Calculated properties

## ordered Hf$_{0.5}$Ti$_{0.5}$I$_{4}$ (P2, monoclinic)
mBJ results
electron band mass: 3.03 m_0

## NiAl$_{2}$ (P2$_{1}$/m, monoclinic), +2.25% shear deformation between [100] and [010]
EAM (force field) results
ΔE vs. the undeformed cell: 1.292 meV/atom
tangential stress: 1.372 GPa